Task: estimate the MACE-MPA-0 (machine-learned potential) result for Li2MnCl4 (I-42m).
Answer: formation energy -1.63 eV per atom

Task: estimate the PET-OMat-S+D3(BJ) (machine-learned potential) result for C₈H₆Se₂ (#14).
Answer: volume 11.9 Å³ per atom

Task: estimate the HSE06 result for B7N3As2Sb2 (R3m).
Answer: calculated band gap 0.00 eV

Task: estimate the PET-OMAD-S+D3(BJ) (machine-learned potential) result for Li₂HgSnS₂Te₂ (#40).
Answer: highest zone-centre vibration of the computed cell 411.9 cm⁻¹ and energy relative to the Fmm2 order 76.78 meV/atom

Task: estimate the r2SCAN+D3(BJ) result for FeCl₂F₆ (#148) (at 1.5 GPa).
Answer: volume 13.9 Å³ per atom

Task: estimate the TM result for Hf₃Sn₂O₁₀ (#166) (remark: doubtful: it includes the strain energy of another functional's geometry).
Answer: formation energy -2.81 eV per atom

Q: What does MS-PBEl give for Co2PtNi3 (R-3m) (remark: doubtful: it includes the strain energy of another functional's geometry)?
A: The formation energy is -0.07 eV per atom.

Q: What does PBEsol give for Co5Ni3Ru2 (Amm2)?
A: The density of states within about 0.2 eV of the Fermi level is 1.162 states/eV per atom, the spin polarisation near the Fermi level is -19.66 % and the largest spin moment on one atom is 1.602 μB.